When the reaction Mo(cht)(CO)3 → Mo(cht)(CO)2* + CO (Mo(cht)(CO)3 = tricarbonyl(cycloheptatriene)molybdenum) at a full inhibitor layer of trimethoxy(propyl)silane (bound by Si(nPr)(OMe)3 + H* → SiC5H13O2* + CH4O; 2.8 per nm²), less one molecule per cell, on amorphous SiO2 with 4.1 OH per nm² (1.45 nm² cell, gas at 10 Pa) is calculated with transition-state theory on r²SCAN+rVV10 (remark: not checked against measurements; from a constrained structure, not a true saddle; one patch of a glass that a learned potential made; the slab has a lower form; with estimated vibrations), the Arrhenius activation energy of the reaction from the adsorbed state (250 °C) is 1.45 eV, the log10 of the prefactor of the reaction from the adsorbed state in s⁻¹ (250 °C) is 12.8, the log10 of the rate constant of the reaction from the adsorbed state in s⁻¹ (250 °C) is -1.1, the log10 of the reverse rate constant in s⁻¹ (250 °C) is 10.5 and the log10 of the reaction probability per collision (250 °C) is -11.1.
When the reaction O-H* + HfCl4 → O-HfCl3* + HCl at a full inhibitor layer of bis(dimethylamino)dimethylsilane (bound by SiMe2(NMe2)2 + H* → SiC4H12N* + C2H7N; 2.0 per nm²) on β-Si3N4(0001) surface terminated with 6.0 OH nm⁻² and 6.0 NH nm⁻² (1.50 nm² supercell, gas pressure 10 Pa) is calculated with transition-state theory on rev-vdW-DF2//r²SCAN+rVV10 (remark: not checked against measurements; the slab has a lower form; with estimated vibrations), the Arrhenius activation energy of the reaction from the adsorbed state (250 °C) is 1.48 eV, the log10 of the rate constant of the reaction from the adsorbed state in s⁻¹ (250 °C) is -1.1, the log10 of the reverse rate constant in s⁻¹ (250 °C) is 10.4 and the log10 of the reaction probability per collision (250 °C) is -12.8.
We ran transition-state theory on rev-vdW-DF2//r²SCAN+rVV10 on the reaction Hf(NMe2)4 → C8H23HfN4* + H* (by C-H scission; Hf(NMe2)4 = tetrakis(dimethylamido)hafnium) at a full inhibitor layer of methoxytrimethylsilane (bound by SiMe3(OMe) → SiC4H11O* + ½ H2; 2.5 per nm²) on bare Ru(0001) (1.57 nm² cell, gas at 10 Pa) (remark: not checked against measurements; with estimated vibrations) and found that its Arrhenius activation energy of the reaction from the adsorbed state (250 °C) is 0.87 eV, its log10 of the rate constant of the reaction from the adsorbed state in s⁻¹ (250 °C) is 0.3, its log10 of the reverse rate constant in s⁻¹ (250 °C) is 8.2 and its log10 of the reaction probability per collision (250 °C) is -14.1.